When an O atom (bonded to 2 Ga and 1 Zn; 3.94 Å from the defect) at an O vacancy (charge +2; the missing O was bonded to 2 Ga and 1 Zn; nearest metals Zn at 1.8 Å, Ga at 2.1 Å, Ga at 2.6 Å, Zn at 3.0 Å and Ga at 3.3 Å) in Ga-Zn-O in the amorphous phase (Ga:Zn at. ratio 2:1) is calculated with LAK on r2SCAN geometries (remark: such values missed their lab check; a learned potential made the glass), the ¹⁷O quadrupole coupling C_Q (eQV_zz/h) is 3.76 MHz.
We ran HSE06 on r2SCAN geometries on an O atom (bonded to 1 In and 2 Ga; 2.47 Å from the defect) at an O vacancy holding one H (charge -1; as H on metal; the missing O was bonded to 2 In and 1 Ga; nearest metals In at 2.0 Å, Ga at 2.2 Å, In at 2.3 Å, In at 3.4 Å and Ga at 3.6 Å) in amorphous oxide with a metal composition of In:Ga:Zn = 3:1:1 (remark: such values missed their lab check; a learned potential made the glass; metals trap two of the electrons, and in HSE06 such forms are almost never as stable as charge +1) and found that its ¹⁷O quadrupole coupling C_Q (eQV_zz/h) is 4.14 MHz.
We ran LAK on r2SCAN geometries on an O atom (bonded to 3 In and 1 Ga; 3.18 Å from the defect) at interstitial H (charge -1; as H on metal; nearest metals Ga at 1.6 Å, Ga at 2.0 Å, Ga at 2.9 Å, Ga at 3.0 Å and In at 3.1 Å) in amorphous In-Ga oxide (In:Ga = 1:2) (remark: such values missed their lab check; a learned potential made the glass; usually not the lowest form at this charge; the sign means little, as η is near 1) and found that its ¹⁷O quadrupole coupling C_Q (eQV_zz/h) is 1.95 MHz.
When an O atom (bonded to 3 Ga; 3.12 Å from the defect) at an O vacancy (charge 0; the missing O was bonded to 3 Ga; nearest metals Ga at 1.5 Å, Ga at 1.6 Å, Ga at 2.1 Å, Ga at 3.3 Å and Ga at 3.4 Å) in In-Ga-O in the amorphous phase (In:Ga at. ratio 1:5) is calculated with HSE06 on r2SCAN geometries (remark: such values missed their lab check; a learned potential made the glass), the ¹⁷O quadrupole coupling C_Q (eQV_zz/h) is 5.61 MHz.
We ran DFT-r2SCAN on an O atom (bonded to 4 Zn; 2.85 Å from the defect) at interstitial H (charge -1; as a hydroxyl; nearest metals Zn at 2.4 Å, Zn at 2.6 Å, Zn at 2.7 Å, Zn at 2.7 Å and Zn at 2.7 Å) in Ga-Zn-O in the amorphous phase (Ga:Zn at. ratio 1:5) (remark: such values missed their lab check; a learned potential made the glass; metals trap two of the electrons, and in HSE06 such forms are almost never as stable as charge +1; includes a lasting rearrangement of the glass) and found that its ¹⁷O quadrupole coupling C_Q (eQV_zz/h) is -1.81 MHz and its asymmetry parameter η of the electric field gradient tensor is 0.52.
We ran LAK on r2SCAN geometries on an O atom (bonded to 2 In and 2 Zn; 3.68 Å from the defect) at interstitial H (charge -1; as a hydroxyl; nearest metals Zn at 2.2 Å, Zn at 2.4 Å, Zn at 2.5 Å, Zn at 2.5 Å and Zn at 2.6 Å) in amorphous In-Zn oxide (In:Zn = 1:2) (remark: such values missed their lab check; a learned potential made the glass; it may ionize in a larger cell; metals trap two of the electrons, and in HSE06 such forms are almost never as stable as charge +1; includes a lasting rearrangement of the glass) and found that its ¹⁷O quadrupole coupling C_Q (eQV_zz/h) is -1.81 MHz.
We ran HSE06 on r2SCAN geometries on an O atom (bonded to 2 In and 1 Zn; to 3 In and 1 Zn without the defect; 2.73 Å from the defect) at an O vacancy (charge +2; the missing O was bonded to 4 In; nearest metals In at 2.0 Å, In at 2.5 Å, In at 2.9 Å, In at 3.0 Å and Zn at 3.2 Å) in In-Zn-O in the amorphous phase (In:Zn at. ratio 5:1) (remark: such values missed their lab check; a learned potential made the glass; includes a lasting rearrangement of the glass) and found that its ¹⁷O quadrupole coupling C_Q (eQV_zz/h) is 3.61 MHz.
We ran LAK on r2SCAN geometries on an O atom (bonded to 2 In and 2 Zn; 3.67 Å from the defect) at interstitial H (charge -1; as H on metal; nearest metals Zn at 1.7 Å, Zn at 1.8 Å, Zn at 2.4 Å, Zn at 3.0 Å and Zn at 3.3 Å) in amorphous In-Zn oxide (In:Zn = 1:3) (remark: such values missed their lab check; a learned potential made the glass; it may ionize in a larger cell; usually not the lowest form at this charge) and found that its ¹⁷O quadrupole coupling C_Q (eQV_zz/h) is 2.40 MHz.
We ran LAK on r2SCAN geometries on an O atom (bonded to 3 Ga; 3.27 Å from the defect) at interstitial H (charge +1; as a hydroxyl; nearest metals Ga at 2.3 Å, Zn at 2.3 Å, Ga at 2.6 Å, Ga at 2.7 Å and Ga at 2.8 Å) in Ga-Zn-O in the amorphous phase (Ga:Zn at. ratio 5:1) (remark: such values missed their lab check; a learned potential made the glass; includes a lasting rearrangement of the glass) and found that its ¹⁷O quadrupole coupling C_Q (eQV_zz/h) is 4.00 MHz.
We ran LAK on r2SCAN geometries on an O atom (bonded to 1 Ga and 2 Zn at 1.80 to 1.96 Å) (the higher in coupling of 2 such) in Ga-Zn-O in the amorphous phase (Ga:Zn at. ratio 1:1) (no defects, quench #7) (remark: such values missed their lab check; a learned potential made the glass) and found that its ¹⁷O quadrupole coupling C_Q (eQV_zz/h) is 5.26 MHz.
When an O atom (bonded to 3 Ga; 3.34 Å from the defect) at interstitial H (charge -1; as H on metal; nearest metals Ga at 1.6 Å, Zn at 2.7 Å, Ga at 3.1 Å, Ga at 3.2 Å and Zn at 3.3 Å) in amorphous oxide with a metal composition of In:Ga:Zn = 1:4:1 is calculated with HSE06 on r2SCAN geometries (remark: such values missed their lab check; a learned potential made the glass; usually not the lowest form at this charge), the ¹⁷O quadrupole coupling C_Q (eQV_zz/h) is 5.48 MHz.
When an O atom (neighbours Ga at 1.90 Å (which has 3 O), In at 2.19 Å (6 O), In at 2.30 Å (6 O), In at 2.34 Å (5 O); 2.59 Å from the defect) at an O vacancy holding one H (charge +1; as H on metal; the missing O was bonded to 2 In and 1 Ga; nearest metals Ga at 1.9 Å, In at 2.1 Å, In at 2.2 Å, In at 3.4 Å and In at 3.6 Å) in amorphous In-Ga oxide (In:Ga = 2:1) is calculated with HSE06 on r2SCAN geometries (remark: such values missed their lab check; a learned potential made the glass), the ¹⁷O quadrupole coupling C_Q (eQV_zz/h) is -2.24 MHz and the asymmetry parameter η of the electric field gradient tensor is 0.56.
We ran LAK on r2SCAN geometries on an O atom (bonded to 2 Ga and 2 Zn at 1.88 to 2.14 Å) in amorphous In-Ga-Zn oxide (In:Ga:Zn = 1:2:1) (defect-free, quenched sample 5) (remark: such values missed their lab check; a learned potential made the glass; the sign means little, as η is near 1) and found that its ¹⁷O quadrupole coupling C_Q (eQV_zz/h) is -1.66 MHz.
When an O atom (bonded to 2 In and 1 Ga; 2.18 Å from the defect) at interstitial H (charge +1; as a hydroxyl; nearest metals Ga at 2.4 Å, Ga at 2.5 Å, Ga at 2.9 Å, Ga at 2.9 Å and In at 3.4 Å) in amorphous oxide with a metal composition of In:Ga:Zn = 2:3:1 is calculated with HSE06 on r2SCAN geometries (remark: such values missed their lab check; a learned potential made the glass), the ¹⁷O quadrupole coupling C_Q (eQV_zz/h) is 3.67 MHz.
When an O atom (bonded to 3 In at 2.09 to 2.15 Å) in In-Ga-O in the amorphous phase (In:Ga at. ratio 3:1) (no defects, quench #5) is calculated with LAK on r2SCAN geometries (remark: such values missed their lab check; a learned potential made the glass), the ¹⁷O quadrupole coupling C_Q (eQV_zz/h) is 4.47 MHz.
When an O atom (bonded to 3 In and 1 Zn; 3.39 Å from the defect) at interstitial H (charge -1; as a hydroxyl; nearest metals In at 2.5 Å, In at 2.7 Å, In at 2.8 Å, In at 2.8 Å and In at 3.1 Å) in In-Zn-O in the amorphous phase (In:Zn at. ratio 1:1) is calculated with LAK on r2SCAN geometries (remark: such values missed their lab check; a learned potential made the glass; it may ionize in a larger cell; metals trap two of the electrons, and in HSE06 such forms are almost never as stable as charge +1), the ¹⁷O quadrupole coupling C_Q (eQV_zz/h) is -1.64 MHz.